MnFeNi6 (P4/mmm) | SCAN (remark: doubtful: it includes the strain energy of another functional's geometry) | formation energy -0.19 eV/atom
Rh2O3(II)-type In2O3 | GGA-PBE | formation energy -1.52 eV/atom [expt.: In2O3 (Ia-3): formation enthalpy = -221.3 kcal/mol (298 K)]
3C-GeC | GGA-PBEsol | formation energy 0.36 eV/atom
ScBN2 (R-3m) | vdW-DF-cx (remark: doubtful: it includes the strain energy of another functional's geometry) | formation energy -0.74 eV/atom
L12 MnPt3 (Pm-3m) | GGA-PBEsol (remark: doubtful: it includes the strain energy of another functional's geometry) | formation energy -0.31 eV/atom
PbZnSSe (P4/mmm) | GGA-PBEsol | formation energy -0.30 eV/atom
AlGaAs2 (Cc) | GGA-PBEsol | formation energy -0.36 eV/atom
Cu2Ga2S3Se (C2) | PET-MAD-S 1.6+D3(BJ) (machine-learned potential) | formation energy -0.72 eV/atom
KBiRu2O6 (Imm2) | SevenNet-l3i5 (machine-learned potential) | formation energy -1.07 eV/atom
IrO2 (Pa-3) | r²SCAN | formation energy -0.86 eV/atom [expt.: IrO2 (P42/mnm): formation enthalpy = -240.2 kJ/mol]
TiZr2O6 (I4/mmm) | GGA-PBEsol | formation energy -3.27 eV/atom
In2Ga2SSe3 (P3m1) | r2SCAN+D4 (remark: doubtful: it includes the strain energy of another functional's geometry) | formation energy -0.65 eV/atom
BiInNi2O6 (R3) | GGA-PBEsol | formation energy -1.11 eV/atom
MoGeHf (I4mm) | GGA-PBE | formation energy -0.27 eV/atom
Bi3SbTe6 (R3m) | vdW-DF-cx | formation energy -0.22 eV/atom
Ga2Al2NAs3 (P-4m2) | PET-OMAD-S (machine-learned potential) | formation energy -0.40 eV/atom
Sc2Ge2Te5 (P3m1), P3m1 order with 29% unlike pairs | rev-vdW-DF2 | formation energy -0.67 eV/atom
RbCoRe2O8 (P-3m1) | PBE+U | formation energy -2.04 eV/atom
NaLiNb2O6 (R3) | vdW-DF2 (remark: doubtful: it includes the strain energy of another functional's geometry) | formation energy -2.87 eV/atom
TiTa2NbN4 (P2/m) | MACE-MPA-0 (machine-learned potential) | formation energy -1.17 eV/atom
Sn2CSi5 (Pm) | PET-OMat-S (machine-learned potential) | formation energy 0.32 eV/atom
Zr4Mo2BN (P-3m1) | GGA-PBE | formation energy -0.30 eV/atom
Cd2SnSiO6 (Fm-3m) | DFT-LDA (remark: doubtful: it includes the strain energy of another functional's geometry) | formation energy -1.82 eV/atom
In3NPAs (P3m1) | revPBE | formation energy 0.02 eV/atom
TaNb3Sb4 (Pmm2) | GGA-PBEsol (remark: doubtful: it includes the strain energy of another functional's geometry) | formation energy -0.05 eV/atom
Ca2In2O5 (Pmm2) | GGA-PBE (remark: doubtful: it includes the strain energy of another functional's geometry) | formation energy -2.08 eV/atom
CaCo2O3 (Pmmn) | PBE+U | formation energy -1.86 eV/atom
Cs2GeCl3I3 (R3m) | PET-OMat-S (machine-learned potential) | formation energy -1.25 eV/atom
CaPdBr6 (R-3) | PW91 | formation energy -0.95 eV/atom
LiZnH2 (P4/mmm) | WC (remark: doubtful: it includes the strain energy of another functional's geometry) | formation energy -0.04 eV/atom
MoRhCo2 (P3m1) | GGA-PBE (remark: doubtful: it includes the strain energy of another functional's geometry) | formation energy 0.11 eV/atom
Y2Sc3GaN6 (P3m1) | RPBE (remark: doubtful: it includes the strain energy of another functional's geometry) | formation energy -1.28 eV/atom